Q: What does DFT (r2SCAN) give for PtMg$_2$Ge (space group P2$_1$/m)?
A: The density of states at the Fermi level with spin-orbit coupling is 0.38 per eV per atom.

Task: estimate the DFT (r2SCAN) result for BiSn$_2$La$_4$ (space group I$\bar{4}$2d).
Answer: G 26.0 GPa, elastic modulus 66.6 GPa, Poisson's ratio 0.28, theoretical density 6.94 g/cc, modulus of hydrostatic compression 50.0 GPa and universal anisotropy factor A$_U$ 0.19

Q: What does hybrid DFT (HSE06) give for CuS$_3$O$_9$ (space group Cc)?
A: The maximum magnitude of the atomic-sphere moment μ(Cu) is 0.81 μB.

Q: What does hybrid DFT (HSE06) give for RbTbGeBr6 (space group P312) (remark: 4f levels left out)?
A: The theoretical minimum direct band gap is 4.33 eV.

Task: estimate the DFT (r2SCAN) result for Cu$_4$BaP$_2$ (space group R$\bar{3}$m).
Answer: G 26.5 GPa, elastic modulus 72.6 GPa, Poisson's ratio 0.37, theoretical density 6.48 g/cc, modulus of hydrostatic compression 93.7 GPa and universal anisotropy factor A$_U$ 11

Task: estimate the DFT (r2SCAN) result for SrIr4Si2 (space group P42/mnm).
Answer: shortest Ir–Si distance 2.49 Å and shortest Sr–Si distance 2.97 Å

Task: estimate the hybrid DFT (HSE06) result for ScCuSe$_2$ (space group P2/m).
Answer: theoretical minimum direct band gap 1.71 eV and theoretical E$_g$ (with SOC) 1.17 eV

Task: estimate the DFT (r2SCAN) result for CuIr$_2$Hf (space group P4/mmm).
Answer: theoretical E$_g$ (with SOC) 0.00 eV

Task: estimate the DFT (r2SCAN) result for TiSrGeO$_5$ (space group C2/c).
Answer: shortest Ge–O distance 1.76 Å, shortest Ti–O distance 1.88 Å and shortest Sr–O distance 2.46 Å

Task: estimate the DFT (r2SCAN) result for Ca2CuSi (space group P21/m).
Answer: μ_0M_s 0.038 T and spin polarization at the Fermi level 5 %

Task: estimate the r²SCAN+rVV10 result for USc$_2$K$_2$S$_6$ (space group C2/m).
Answer: splitting between the top valence band and the next same-spin band 0.00 eV

Q: What does hybrid DFT (HSE06) give for C$_{12}$H$_{24}$Cl$_2$N$_4$NiO$_{18}$Sr$_2$ (space group P$\bar{1}$)?
A: The maximum magnitude of the atomic-sphere moment μ(Ni) is 1.71 μB.